{"compound": "CaY₂Pt₃", "space_group": "P4/mmm", "method": "r²SCAN", "volume [Å^3/atom]": 21.2}
{"compound": "WPt2", "space_group": "Immm", "method": "SevenNet-0 (machine-learned potential)", "remark": "without LO-TO splitting", "highest optical phonon frequency at Γ [cm⁻¹]": 138}
{"compound": "OsSi₄As₄", "space_group": "P1", "method": "GGA-PBEsol", "hole effective mass m_h* harmonically averaged over directions [m₀]": 0.903, "Voigt–Reuss–Hill shear modulus [GPa]": 75.47, "modulus of elasticity (Hill average) [GPa]": 185.4, "ν_H": 0.228, "longitudinal sound speed in the polycrystalline material [km/s]": 5.997}
{"compound": "HfTaV2Ge2", "space_group": "P4mm", "method": "GGA-PBEsol", "remark": "without LO-TO splitting", "highest optical phonon frequency at Γ [cm⁻¹]": 332}
{"compound": "BeZn₃Te₄", "space_group": "P4̄m2", "method": "HSE06", "theoretical energy band gap [eV]": 2.65}
{"compound": "Rh₃Sn", "space_group": "I4/mmm", "method": "r²SCAN", "ρ [g/cm^3]": 11.75, "average nearest-neighbor distance [Å]": 2.753, "lattice parameter a [Å]": 3.990, "unit-cell parameter c [Å]": 7.589, "minimum distance from Rh to any other atom [Å]": 2.753}
{"compound": "Mg₃CdTe₄", "space_group": "P4̄3m", "method": "r²SCANh", "volume [Å^3/atom]": 33.9}
{"compound": "Fe2Co3Pd", "space_group": "P4mm", "method": "HSE06", "remark": "doubtful: the cell isn't fully relaxed", "volume [Å^3/atom]": 12.7}